- hafnium aluminum germanide (HfAl2Ge) [No. 139]: DFT (PBE) density ρ 7.34 g cm⁻³, E_hull (compound itself excluded from the hull) 23 meV/atom, E_coh 4.61 eV/atom, electronic density of states at the Fermi level N(E_F) 0.42 per eV per atom
- Hf-Re compound HfRe2 [No. 227]: DFT (PBE) density ρ 17.57 g cm⁻³, E_hull (compound itself excluded from the hull) 45 meV/atom, E_coh 7.71 eV/atom, electronic density of states at the Fermi level N(E_F) 1.06 per eV per atom
- magnesium manganese nitride (Mg2MnN3) [No. 36]: DFT (PBE) density ρ 3.36 g cm⁻³, E_hull (compound itself excluded from the hull) 41 meV/atom, E_coh 4.33 eV/atom
- RbTa(PO4)2 [No. 12]: DFT (r2SCAN) density ρ 3.98 g cm⁻³, E_hull (compound itself excluded from the hull) -17 meV/atom, E_coh 5.86 eV/atom
- Sc-Rh-Pt-Sn compound Sc3RhPt2Sn3 [No. 189]: DFT (r2SCAN) density ρ 9.51 g cm⁻³, E_hull (compound itself excluded from the hull) -27 meV/atom, E_coh 5.36 eV/atom, electronic density of states at the Fermi level N(E_F) 0.28 per eV per atom
- sodium mercury indium telluride (NaHg2InTe4) [No. 121]: r²SCAN+rVV10 density ρ 6.03 g cm⁻³, E_hull (compound itself excluded from the hull) 36 meV/atom, E_coh 2.32 eV/atom
- cubic perovskite potassium cadmium trifluoride: DFT (r2SCAN) density ρ 4.10 g cm⁻³, E_hull (compound itself excluded from the hull) 27 meV/atom, E_coh 3.59 eV/atom
- Mg-W-Pt compound MgW4Pt5 [No. 83]: DFT (PBE) density ρ 18.28 g cm⁻³, E_hull (compound itself excluded from the hull) 123 meV/atom, E_coh 6.53 eV/atom, electronic density of states at the Fermi level N(E_F) 0.54 per eV per atom
- lithium uranium oxide (Li3U4O12) [No. 149]: DFT (r2SCAN) density ρ 7.86 g cm⁻³, E_hull (compound itself excluded from the hull) 30 meV/atom, E_coh 6.38 eV/atom
- NaFe(CN)3 [No. 166]: DFT (PBE) density ρ 2.11 g cm⁻³, E_hull (compound itself excluded from the hull) 167 meV/atom, E_coh 5.68 eV/atom [expt.: NaFe(CN)3 (phase not stated): density 2.22 g/cm³ (theoretical (crystallographic) density)]
- chromium manganese boride (Cr2MnB4) [No. 71]: DFT (PBEsol) density ρ 6.18 g cm⁻³, electronic density of states at the Fermi level N(E_F) 0.66 per eV per atom
- chromium telluride (Cr3Te4) [No. 166]: r²SCAN+rVV10 density ρ 6.30 g cm⁻³, E_hull (compound itself excluded from the hull) 55 meV/atom, E_coh 3.44 eV/atom, electronic density of states at the Fermi level N(E_F) 0.24 per eV per atom
- Cs-Sn-Bi compound CsSnBi [No. 44]: r²SCAN+rVV10 density ρ 6.10 g cm⁻³, E_hull (compound itself excluded from the hull) 1 meV/atom, E_coh 2.63 eV/atom
- Fe2VO4F2 [No. 4]: r²SCAN+U density ρ 4.58 g cm⁻³
- orthorhombic dicobalt phosphide: DFT (PBE) density ρ 7.76 g cm⁻³, E_hull (compound itself excluded from the hull) 56 meV/atom, E_coh 5.03 eV/atom, electronic density of states at the Fermi level N(E_F) 1.07 per eV per atom [expt.: density 7.55 g/cm³ (X-ray)]
- barium cobalt ruthenium oxide (Ba2CoRuO6) [No. 186]: r²SCANh density ρ 6.73 g cm⁻³
- PrHBr2 [No. 194]: DFT (PBE) density ρ 4.39 g cm⁻³, E_hull (compound itself excluded from the hull) -59 meV/atom
- TmPt4In [F-43m]: DFT (PBE) density ρ 15.99 g cm⁻³, E_hull (compound itself excluded from the hull) 91 meV/atom, electronic density of states at the Fermi level N(E_F) 0.63 per eV per atom
- Tl3TmTeSe5 [Cm]: r²SCAN+rVV10 density ρ 7.64 g cm⁻³, E_hull (compound itself excluded from the hull) 37 meV/atom
- Co2O(PO4) [I41/amd]: r²SCAN+U density ρ 4.38 g cm⁻³, E_hull (compound itself excluded from the hull) 42 meV/atom, electronic density of states at the Fermi level N(E_F) 0.12 per eV per atom
- Ba2MgTeO6 [No. 225]: DFT (r2SCAN) density ρ 6.44 g cm⁻³, E_coh 5.03 eV/atom
- barium cerium tantalum oxide (Ba2CeTaO6) [No. 12]: DFT (r2SCAN) density ρ 7.20 g cm⁻³, E_hull (compound itself excluded from the hull) -49 meV/atom, E_coh 6.69 eV/atom
- rubidium nickel vanadium sulfide (Rb2NiVS4) [No. 70]: r²SCAN+rVV10 density ρ 3.31 g cm⁻³, E_hull (compound itself excluded from the hull) -16 meV/atom, E_coh 4.17 eV/atom
- chromium tungsten fluoride (CrWF6) [No. 225]: r²SCAN+U density ρ 4.66 g cm⁻³, E_hull (compound itself excluded from the hull) 36 meV/atom